Calculated properties

Ba2SiTe4 (P21/m) | DD-RSH-CAM | calculated DD-RSH-CAM band gap 2.07 eV
SnGaCuS4 (I-4) | DD-RSH-CAM | calculated DD-RSH-CAM band gap 2.83 eV
K4P2O7 (P63/mmc) | DD-RSH-CAM | calculated DD-RSH-CAM band gap 8.55 eV
CdPb2TeO6 (C2/c) | DD-RSH-CAM | calculated DD-RSH-CAM band gap 4.10 eV